First-principles data

At the GGA-PBEsol level, Mg-doped Σ13 (314̄0)[0001] symmetric tilt grain boundary in hcp Ru (Γ = 1/0.83 atoms/nm²) (remark: the same calculation in r2SCAN missed its lab check) shows a segregation energy from a substitutional site in bulk Ru (negative if bound) (most stable site) of -1.33 eV. At the r²SCAN+rVV10 level, ZrO₂:Zn (Pca2₁, 3.12% cation-site substitution, 1.56% of O sites vacant for charge balance) (ε = -2% (biaxial), (111) film, Zr₃₁ZnO₆₃ SQS supercell, uniform P reversal, spacer and polar layers trading places) shows a mean travel of the anions relative to the cations of 0.577 Å and an effective charge of an anion over its travel of -1.97 e. At the PBEsol at r²SCAN's lattice level, the yttrium–hydrogen complex (Y_{Hf}–Hᵢ) in ferroelectric orthorhombic HfO₂ (charge -2, C1 symmetry, local vibrational mode: the 2nd highest of 3) shows a harmonic wavenumber (96-site cell, one k-point) of 1221 cm-1. At the r²SCAN+rVV10 level, a Hf atom (bonded to 3 N and C, and to 2 O of the surface) of intact adsorbed HfCp(NMe2)3 on hydroxylated wurtzite ZnO(0001) surface with 5.6 OH per nm² in bridge sites (θ = 0.92 nm⁻²) (remark: the slab has an unscreened polarization field; partly dissociated, with a bond stretched by over 18%; a bond of the surface opens) shows a shortest bond length Hf-N of 2.07 Å, a longest bond length Hf-N of 2.31 Å, a bond length Hf-C of 2.46 Å, a shortest bond length Hf-O (to the surface) of 2.17 Å, a longest bond length Hf-O (to the surface) of 2.19 Å and a height above the adsorbate-free surface's top heavy atom of 1.9 Å. At the HSE06 on r²SCAN geometries level, hexagonal AlN (P63mc) with S substituting for 6.25% of the N atoms (3.0×10²¹ cm⁻³) (regularly spaced neutral dopants, constrained to the pristine r2SCAN cell, no SO coupling) (remark: not checked against measurements) shows a mean energy of the minority-spin S p level in the valence band (above the valence band edge) of 0.000 eV, a bottom of the minority-spin S p level in the valence band (above the valence band edge) of -0.060 eV, a top of the minority-spin S p level in the valence band (above the valence band edge) of 0.14 eV, a filling of the minority-spin S p level in the valence band of 100 % and a share on S of the minority-spin S p level in the valence band of 29 %. At the RPBE on r²SCAN geometries level, calcium substituting for nickel (CaNi) in Ni₂Al₃ in P3̄m1, no. 164 (Δμ_i ≤ 0 and vacancy E_f ≥ 0 as the only bounds on the rich limits, no limits from other compounds) (remark: not checked against measurements) shows a solution energy (Ni-rich, Ca from bulk Ca) of 4.46 eV and a solution energy (Al-rich, Ca from bulk Ca) of 2.97 eV. According to HISS, a regular Si-N bond near the interface of nitrided SiO2 on the polar faces of 4H-SiC (1.6 Å into the amorphous SiO2 from interface 1, the Si face, (0001), of 4H-SiC against nitrided SiO2, total charge 0, reaction: Si-N + HF → Si-F + H-N) (remark: one path at one site in one model; may include a change elsewhere in the stack; not checked against measurements) has an energy of the initial state relative to the neutral site alone and HF in the gas of -0.24 eV, an energy of the transition state relative to the neutral site alone and HF in the gas of 1.09 eV and an energy of the final state relative to the neutral site alone and HF in the gas of -0.39 eV. According to DD-r²SCAN + one-dimensional multiphonon theory with HSE06 coupling, tungsten substituting for titanium (WTi) in rutile (TiO₂) (total spin moment of 0 μB in the +2 charge state and 1 μB in the +1 charge state) (remark: depends on the cell's size; from an extrapolated curve; other routes probably dominate; such values missed their lab check badly, and real capture can be far faster) has a direct multiphonon capture cross-section at 300 K (electron capture at charge +2) of 2.5e-15 cm². According to HSE, Ga on Si's site near the interface of pseudomorphic Si0.75Ge0.25 on Si(001) (2.1 Å into the Si0.75Ge0.25 from interface 1, at a site bonded to 4 Si, Fermi level at the VBM of Si0.75Ge0.25, against α-Ga and Si) (remark: one site in one model; a hybrid's energy for a metal is a doubtful reference; not checked against measurements) has a formation energy (charge -1) of 0.84 eV. At the RPBE//rev-vdW-DF2 level, the elementary step AlH(CH₃)₂* → Al(CH₃)₂* + H* on IrAl(110) (Al/Ir termination, F precoverage 9.8 nm⁻²) (supercell area of 1.02 nm²) (remark: the layer has a lower arrangement that the search missed; the saddle has no imaginary mode on a rigid slab; the surface itself rearranges; the layer rearranges into a higher form than its reference, and a lower one may exist; the search may have missed a lower arrangement of the layer; may include a further rebuilding of the surface) shows an energy of the transition state relative to the gas-phase reactant of -2.73 eV. According to HSE06 on r²SCAN geometries, the recoil ejection of SiH2 from the surface of HBr/Si(100) at a coverage of 5.1 HBr per nm² (starting from the clean p(2×2) buckled-dimer surface) (SiH₂ recoiling as a unit along the outward normal, bound to the surface by 2 Si–Si bonds, its Si initially 2.05 Å below the uppermost atom, 1.18 nm² supercell at 0 K) (remark: the same calculation in r2SCAN missed its lab check on differences between elements' cohesive energies) has a frozen-atom removal energy (to take neutral SiH2 far away with every atom frozen) of 5.10 eV. At the r²SCAN ΔSCF level, an Al atom (bonded to 5 O at 1.93 to 2.13 Å and 1 C at 1.94 Å; bonded to the added C; 4.0 Å into the amorphous Al2O3 from the electrode's outer plane) at C on O's site (2.1 Å into the amorphous Al2O3 from the electrode's outer plane) in a stack of metal-insulator-metal stack (amorphous Al₂O₃, TaN(001) electrodes, O excess of 4.8 atoms/nm²) (remark: atoms' shifts narrowly missed their lab check; one small model of the interface; the stack has a lower, rebuilt form; the frozen core made Al's shifts 12% off in test molecules) shows a core-level Al 2p binding-energy shift (relative to the same atom without the defect) of -1.09 eV. At the HSE06 on r²SCAN geometries level, an In atom (bonded to 6 O at 2.10 to 2.33 Å) in amorphous In-Zn oxide (In:Zn = 1:2) (defect-free, quenched sample 7) (remark: such values missed their lab check, which had only other elements; a learned potential made the glass) shows a quadrupole coupling C_Q of ¹¹⁵In of 249 MHz. According to r²SCAN+rVV10, the reaction GeCl2(g) + Cl* → GeCl3* (insertion in a surface bond) at a surface Ge atom on Cl/Ge(110) (1.36 nm² supercell) (remark: includes the strain of a crowded layer) has a length of the new Ge-Ge bond in the product of 2.51 Å and a length of the new Ge-Cl bond in the product of 2.20 Å. According to r²SCAN+rVV10//rev-vdW-DF2, the reaction Ir(CH2CHCHCH2)(Cp)* → Ir(CH2CHCCH2)(Cp)* + H* on Ir(111) precovered with 5.6 NH per nm² (supercell area of 1.61 nm²) (remark: the same calculation in rev-vdW-DF2 missed its lab check on clean surfaces' barriers; the layer has a lower arrangement that the search missed; counts from the reactant's rearranged layer; the top may be too high, as its layer is in a higher form than the reactant's; the search may have missed a lower arrangement of the layer; any barrier to entering the layer is left out) has an energy of the transition state relative to the gas-phase reactant of -0.11 eV. According to LDA, polar orthorhombic (Pca21) Hf₀.₅Zr₀.₅O₂ with Sr on 6.25% of the cation sites and Nb on 12.5% of the cation sites (stress-free, one Hf₁₃Zr₁₃Nb₄Sr₂O₆₄ SQS, homogeneous ferroelectric reversal, oxygen shifting across the cation planes via the Pbcm phase) (remark: not checked against measurements) has a switching barrier of 121.6 meV per formula unit, an energy of the reversed state relative to the start, with the dopants left in place of -0.8 meV per formula unit and a spontaneous polarization (half the charge switched along c) of 71.5 μC/cm². According to r²SCAN+rVV10//rev-vdW-DF2, MoO₂Cl₂(ads) on Si-terminated t-MoSi₂(112) (H precoverage = 7.3 nm⁻²) (supercell area of 1.24 nm²) (remark: the same calculation in rev-vdW-DF2 missed its lab check on clean surfaces; the surface itself rearranges; the layer rearranges into a higher form than its reference, and a lower one may exist; an adsorbed state may be short-lived; it may split as it lands) has an adsorption energy (negative if bound) of -3.47 eV and a change in adsorption energy from the clean surface (positive if weaker) of -0.22 eV. At the r²SCAN+rVV10 level, one W atom adsorbed on two Pd monolayers grown pseudomorphically on Cu(100) (remark: not checked against measurements; a lower site may have been missed; the adatom is metastable, as it's lower once it enters or rearranges the surface; it may sink or react before it hops; the adatom is partly embedded, or the surface buckles under it; probably depends on the cell's size; the added element's arrangement is assumed) shows a barrier for exchange with a surface atom of 0.150 eV. At the ωB97M-V/SMD//B3LYP-D4 level, Si–Si bond oxidation in Si(OH)₃-SiH(SiH₃)₂ (Si cluster model) by aqueous HO₂⁻ (reactants plus 3 explicit H2O, etchant conc. 1 M, multistep oxidative route) (remark: this method missed its lab check) shows a gas-phase electronic part of the Gibbs energy barrier at 25 °C of -0.5 kJ/mol, a continuum solvation part of the Gibbs energy barrier at 25 °C of 31.3 kJ/mol, a zero-point part of the Gibbs energy barrier at 25 °C of -1.4 kJ/mol, a thermal enthalpy part of the Gibbs energy barrier at 25 °C of -3.0 kJ/mol and an entropic (-TΔS) part of the Gibbs energy barrier at 25 °C of 8.9 kJ/mol. At the collision-limit rate theory on ωB97M-V//ωB97X-D3(BJ) level, the protonolysis reaction ScCl₃(g) + CH₃CH₂OH(g) → Sc(CH₃CH₂O)Cl₂(g) + HCl(g) (remark: this method missed its lab check on rates; no saddle was found, and the real rate may be far lower; the pair may be trapped as a complex) shows a log10 of an upper bound on the rate constant in cm³ molecule⁻¹ s⁻¹ (100 °C, high-pressure limit) of -10.5, a log10 of an upper bound on the rate constant in cm³ molecule⁻¹ s⁻¹ (200 °C, high-pressure limit) of -10.3, a log10 of an upper bound on the rate constant in cm³ molecule⁻¹ s⁻¹ (300 °C, high-pressure limit) of -10.2 and a log10 of an upper bound on the rate constant in cm³ molecule⁻¹ s⁻¹ (400 °C, high-pressure limit) of -10.0. According to r²SCAN, a Ga atom (bonded to 5 O; 3.68 Å from the defect) at an O vacancy holding one H (charge +1; as H on metal; the missing O was bonded to 3 In and 1 Zn; nearest metals In at 2.2 Å, In at 2.5 Å, Zn at 2.5 Å, In at 2.5 Å and In at 3.0 Å) in a-In–Ga–Zn–O with cation ratio In:Ga:Zn = 1:3:6 (remark: not checked against measurements; a learned potential made the glass; without the cell's charged background, about 0.2 eV higher per unit of positive charge; with the core hole its sign may differ) has an initial-state Ga 1s binding-energy shift (relative to its element's mean in the defect-free film) of 0.03 eV and an initial-state Ga 1s binding-energy shift (relative to the same atom without the defect) of 0.17 eV. At the r²SCAN on HSE06 geometries level, the cadmium–gallium complex (Cd_{Ga}–Gaᵢ) in wurtzite GaN (charge +1, spin 1/2, about Cs symmetry, nucleus: N with 5 Ga at 2.00 to 2.17 Å, 2.02 Å from the atom with the most spin, mean of 2 alike) (remark: this charge is never the stable one) shows a quadrupole coupling eQVzz/h of ¹⁴N of 0.70 MHz and a net spin on the atom (in its Voronoi cell) of 0.061 electrons. At the LAK on r²SCAN geometries level, AlP (F-43m) with S replacing 1.56% of the P atoms (3.8×10²⁰ cm⁻³) (regularly spaced neutral dopants, constrained to the pristine r2SCAN cell, no SO coupling) (remark: not checked against measurements) shows a Fermi level above the conduction band edge of 0.206 eV. According to RPBE on r²SCAN geometries, Zr on Nb's site in NbAl3 in I4/mmm (remark: not checked against measurements) has a solution energy (against bulk Zr and bulk Nb) of 0.02 eV.